Simulation summary

* amorphous Hf–Y–Al–O–N (20.6 at.% Hf, 14.5 at.% Y, 3.1 at.% Al, 50 at.% O and 11.7 at.% N): r2SCAN+rVV10 (remark: a learned potential made the glass) mean Born charge (Al) 2.83 e, mean Born charge (Hf) 4.58 e, mean Born charge (N) -3.01 e, mean Born charge (O) -2.48 e, mean Born charge (Y) 3.85 e
* amorphous Ti–Bi–O (28.2 at.% Ti, 6.2 at.% Bi and 65.6 at.% O): r2SCAN+rVV10 (remark: a learned potential made the glass) mean Born charge (Bi) 4.76 e, mean Born charge (O) -2.73 e, mean Born charge (Ti) 5.31 e
* amorphous Hf–Y–Al–Zr–O (17.3 at.% Hf, 9.4 at.% Y, 7.2 at.% Al, 2.2 at.% Zr and 63.9 at.% O): r2SCAN+rVV10 (remark: a learned potential made the glass) mean Born charge (Al) 2.93 e, mean Born charge (Hf) 4.80 e, mean Born charge (O) -2.36 e, mean Born charge (Y) 3.84 e, mean Born charge (Zr) 4.96 e
* amorphous Si–B–Y–O (18.5 at.% Si, 13.1 at.% B, 4.7 at.% Y and 63.7 at.% O): r2SCAN+rVV10 (remark: a learned potential made the glass) mean Born charge (B) 2.25 e, mean Born charge (O) -1.66 e, mean Born charge (Si) 3.23 e, mean Born charge (Y) 3.50 e
* amorphous BCN:H (27 at.% B, 23 at.% C, 19 at.% N and 31 at.% H, mass density 2.721 g cm⁻³): r2SCAN+rVV10 (remark: a learned potential made the glass; the glass is under strong stress) mean Born charge (B) 1.64 e, mean Born charge (C) -0.50 e, mean Born charge (H) 0.05 e, mean Born charge (N) -1.90 e
* amorphous Ti67Bi33 oxide: r2SCAN+rVV10 (remark: a learned potential made the glass) mean Born charge (Bi) 4.54 e, mean Born charge (O) -2.72 e, mean Born charge (Ti) 5.16 e
* amorphous Sn–Ga–W–O (20.7 at.% Sn, 8.7 at.% Ga, 4 at.% W and 66.6 at.% O): r2SCAN+rVV10 (remark: a learned potential made the glass) mean Born charge (Ga) 3.10 e, mean Born charge (O) -2.03 e, mean Born charge (Sn) 4.15 e, mean Born charge (W) 5.69 e
* amorphous Si–Al–Hf–O (12.7 at.% Si, 12.4 at.% Al, 10.3 at.% Hf and 64.6 at.% O): r2SCAN+rVV10 (remark: a learned potential made the glass) mean Born charge (Al) 2.89 e, mean Born charge (Hf) 4.50 e, mean Born charge (O) -1.93 e, mean Born charge (Si) 3.34 e